{"formula": "trigonal Ga4Tl2O9", "sg": "P3c1", "xc": "r²SCAN", "ΔEf [eV/atom]": -1.58}
{"formula": "monoclinic PaAlBr6Cl2", "sg": "Pm", "case": "shells: Br 4p Cl 3p", "xc": "PBEsol-1/2 on Br 4p and Cl 3p", "energy gap from PBEsol-1/2 with corrected bromine 4p and chlorine 3p states [eV]": 2.5}
{"formula": "CsCl-type LaIn", "sg": "Pm-3m", "xc": "r²SCAN", "magnetic moment per atom [Bohr magnetons per atom]": 0.00}
{"formula": "tetragonal Nb4O(112) surface", "sg": "I4/mmm", "xc": "r²SCAN", "surface formation energy [J m-2]": 2.33}
{"formula": "triclinic Sn3CdAg7GdTe4Se8", "sg": "P1", "xc": "r²SCAN", "remark": "the magnetic order is undecided", "magnetic moment per atom [Bohr magnetons per atom]": 0.29}
{"formula": "monoclinic Sn2SrBaSe4", "sg": "P2", "xc": "r2SCAN+rVV10", "computed bandgap energy [eV]": 1.70}
{"formula": "Ni5Pt3", "sg": "Immm", "xc": "r²SCAN", "shear modulus μ [GPa]": 94, "Young's modulus [GPa]": 248}
{"formula": "orthorhombic CdAg2Ba2Te2SeF2", "sg": "Imm2", "xc": "r²SCAN", "average volume per atom [Å^3/atom]": 26.2}
{"formula": "tetragonal Al2GaInSb4", "sg": "I-42m", "case": "H interstitial defect", "xc": "r2SCAN, against HSE06's band edges", "donor level below the CBM [eV]": 0.68, "acceptor level position above Ev [eV]": 0.52, "ionization energy of the deepest defect level, measured from the nearer band edge [eV]": 0.52, "H⁺ interstitial formation energy at the valence band edge [eV]": 1.42}
{"formula": "tetragonal Fe2SmSi2(116) surface", "sg": "I4/mmm", "case": "spin-paired calculation", "xc": "GGA-PBEsol", "work function φ [eV]": 3.98}
{"formula": "LaCo3Pt2", "sg": "P6/mmm", "case": "(11-21) surface", "xc": "r²SCAN", "surface formation energy [J m-2]": 1.47}
{"formula": "GaTiF7", "sg": "Imma", "xc": "r²SCAN", "bulk modulus [GPa]": 34}
{"formula": "rhombohedral MgHfB2O6(10-17) surface", "sg": "R-3", "xc": "r²SCAN", "surface formation energy [J m-2]": 1.00}
{"formula": "monoclinic Cs2TeBrClF4", "sg": "C2/c", "xc": "r²SCAN", "hole polaron level above the VBM [eV]": 3.26, "stabilisation energy of the self-trapped hole relative to the delocalised hole [eV]": 1.37}
{"formula": "Rh2MnSi", "sg": "Fm-3m", "xc": "r²SCAN", "average volume per atom [Å^3/atom]": 13.2}
{"formula": "monoclinic Nb5ZnS12", "sg": "P2/c", "xc": "r2SCAN+rVV10", "magnetic moment per atom [Bohr magnetons per atom]": 0.00}
{"formula": "tetragonal CuBiBr4", "sg": "I41/a", "xc": "r²SCAN", "average volume per atom [Å^3/atom]": 27.6}
{"formula": "tetragonal ScNdGe", "sg": "I4/mmm", "xc": "r²SCAN", "average volume per atom [Å^3/atom]": 24.9}
{"formula": "RbLaRu4As4", "sg": "P4/mmm", "xc": "r²SCAN", "γ (most stable face and termination) [J m-2]": 0.36, "WF of the most easily formed facet in its most stable termination [eV]": 0.92}
{"formula": "tetragonal Ga4TaZr", "sg": "I-4m2", "xc": "r²SCAN", "average volume per atom [Å^3/atom]": 16.8}
{"formula": "tetragonal Ga2LiAsS2", "sg": "I-4m2", "xc": "r2SCAN+rVV10", "theoretical density [g/cm3]": 3.83, "decomposition energy (negative if stable) [meV per atom]": 41, "atomization energy per atom [eV/atom]": 3.72}
{"formula": "rhombohedral WCa2H6", "sg": "R-3m", "xc": "r²SCAN", "ΔEf [eV/atom]": -0.33}
{"formula": "hexagonal LaB2", "sg": "P6/mmm", "xc": "r²SCAN", "theoretical density [g/cm3]": 6.42, "atomization energy per atom [eV/atom]": 5.70, "total density of states (TDOS) at EF [per eV per atom]": 0.587}
{"formula": "orthorhombic HfGeSi(021) surface", "sg": "Cmcm", "xc": "RPBE", "DFT-RPBE adsorption energy E_ads of H [eV]": 0.10}